Calculated properties

AuSb (space group Cmcm, no. 63)
functional: r2SCAN+rVV10
lightness (L*): 85
a* (CIELAB colour): 1
b* value: 1
C* (CIELAB color): 2

AlY4Ge8 (space group Pmm2, no. 25)
functional: r2SCAN
lightness (L*): 81
a* (CIELAB colour): 1
b* value: 6
C* (CIELAB color): 6

Bi5AuCa6 (space group Cmmm, no. 65)
functional: r2SCAN+rVV10
lightness (L*): 78
a* (CIELAB colour): -4
b* value: 16
C* (CIELAB color): 16

Bi5Y6Sb (space group C2/m, no. 12)
functional: r2SCAN+rVV10
lightness (L*): 70
a* (CIELAB colour): 0.00
b* value: 0.00
C* (CIELAB color): 0.00

Zn4Zr (space group Imma, no. 74)
functional: r2SCAN
lightness (L*): 79
a* (CIELAB colour): -2
b* value: 9
C* (CIELAB color): 9

NbSnS2 (space group P6_3/mmc, no. 194)
functional: r2SCAN
lightness (L*): 68
a* (CIELAB colour): 5
b* value: -4
C* (CIELAB color): 7

In7Pd2Sc (space group I4/mmm, no. 139)
functional: r2SCAN
lightness (L*): 84
a* (CIELAB colour): 0.00
b* value: 0.00
C* (CIELAB color): 1

CaLaGe3 (space group Cmcm)
functional: r2SCAN
lightness (L*): 72
a* (CIELAB colour): 2
b* value: -1
C* (CIELAB color): 2

Al4CoSc5 (space group P4/mmm, no. 123)
functional: r2SCAN
lightness (L*): 79
a* (CIELAB colour): -1
b* value: 2
C* (CIELAB color): 2

NbTi2B6 (space group P6/mmm, no. 191)
functional: r2SCAN
lightness (L*): 78
a* (CIELAB colour): -1
b* value: 3
C* (CIELAB color): 3

SnRhFeTi (space group F-43m, no. 216)
functional: r2SCAN
lightness (L*): 76
a* (CIELAB colour): -4
b* value: -3
C* (CIELAB color): 6

GaIrCa (space group Pnma, no. 62)
functional: r2SCAN
lightness (L*): 81
a* (CIELAB colour): -3
b* value: 4
C* (CIELAB color): 5

Ni6SbTe2 (space group I4mm, no. 107)
functional: r2SCAN
lightness (L*): 77
a* (CIELAB colour): 4
b* value: 11
C* (CIELAB color): 11

ZrSc (space group Cmcm, no. 63)
functional: r2SCAN
lightness (L*): 82
a* (CIELAB colour): -2
b* value: 1
C* (CIELAB color): 3

Ni5Ga2Sb (space group I4/mmm)
functional: r2SCAN
lightness (L*): 78
a* (CIELAB colour): 1
b* value: 12
C* (CIELAB color): 12

Sr4RhAg2 (space group C2/m)
functional: r2SCAN
lightness (L*): 79
a* (CIELAB colour): 3
b* value: 4
C* (CIELAB color): 5